Computed values

tetragonal CuMnGaS4 [P4_122, No. 91] by r²SCAN => average Bader charge of Cu 0.62 e, average Bader charge of Mn 1.35 e, average Bader charge of Ga 1.38 e, average Bader charge of S -0.83 e
tetragonal Ca2AgAu3Al4 [P-4m2, No. 115] by r²SCAN => reflectivity (450 nm) 64 %, reflectivity (550 nm) 62 %, reflectivity (633 nm) 69 %, reflectivity (650 nm) 70 %
HgC10N2H8Br2 [Cmmm] by r²SCAN+rVV10 shifted to the HSE06 gap => long-wavelength index of refraction 1.92, high-frequency dielectric constant 3.69, n(589 nm) 2.00, long-wavelength birefringence 0.332, birefringence value (Δn) at λ = 589 nm 0.383, Abbe value 15
tetragonal YbGa6 [P4/nbm, No. 125] by r²SCAN => reflectivity (450 nm) 63 %, reflectivity (550 nm) 64 %, reflectivity (633 nm) 62 %, reflectivity (650 nm) 61 %
CrZn2Al8 [C2/m] by r²SCAN + SOC => spin part of the magnetisation 0.19 T
orthorhombic La2RhPt [Amm2, No. 38] by r²SCAN => Re(ε) at 633 nm 5.7, imaginary part of the dielectric constant at a wavelength of 633 nm 22
tetragonal Ta2NbIr [P4_2/mmc, No. 131] by r²SCAN => Re(ε) at 633 nm 3.5, imaginary part of the dielectric constant at a wavelength of 633 nm 38
spinel CuCo2S4 by r²SCAN => Cu–S nearest-neighbor distance 2.24 angstrom, Co–S nearest-neighbor distance 2.25 angstrom
orthorhombic LiTlRhF6 [Cmm2, No. 35] by r²SCAN => enthalpy of formation -2.12 eV atom⁻¹
RhSe [R3m] by r²SCAN => elastic stiffness constant C11 229 GPa, elastic stiffness constant C12 93.5 GPa, elastic stiffness constant C13 91.1 GPa, elastic stiffness constant C33 160 GPa, elastic stiffness constant C44 43.1 GPa, elastic stiffness constant C14 -3.4 GPa
orthorhombic TlAg2PO4 [I222, No. 23] by HSE06 => calculated E_g 2.79 eV
monoclinic Cs2NaInI4 [P2/m, No. 10] by HSE06 => calculated E_g 3.35 eV